4H-SiC(0001), with one H on each top Si atom, after replacing 1.0 H per nm² by I, reaction H(surface) + HI(g) → I(surface) + H2(g), 0.98 nm² cell | r2SCAN+rVV10 (remark: this method missed its lab check on metals; on the hexagonally stacked one of this polytype's two terraces) | mean reaction energy (from zero up to this coverage) -0.84 eV
rhodium (111) surface, bare before adsorption, with 4.0 × 10¹⁴ S atoms/cm² adsorbed, reaction 1/2 S2(g) → S(surface), 0.75 nm² cell | r2SCAN+rVV10 (remark: this method missed its lab check; r2SCAN+rVV10's magnetism here may be an artefact) | mean reaction energy (from zero up to this coverage) -3.28 eV | mean reaction energy (from 1.3 per nm² up to this coverage) -3.26 eV
initially bare hexagonal La2O3(0001), after replacing 7.5 O per nm² by 2 Cl each, reaction O(surface) + 2 HCl(g) → 2 Cl(surface) + H2O(g), 1.20 nm² cell | r2SCAN+rVV10 (remark: not checked against measurements; a rebuilt layer, which a real surface needn't reach) | mean reaction energy (from zero up to this coverage) -2.82 eV | mean reaction energy (from 5.8 per nm² up to this coverage) -2.51 eV